Calculated properties

Si, Mn–Au defect pair (Mn_i–Au_Si), charge +1, spin 3/2, about C3v symmetry, nucleus: Si with 4 Si at 2.35 to 2.37 Å, 6.08 Å from the atom with the most spin, mean of 6 alike
functional: r²SCAN on HSE06 geometries
remark: may be spin-contaminated; sensitive to the k-mesh
spin density integrated over the atom's Voronoi cell: -0.025 electrons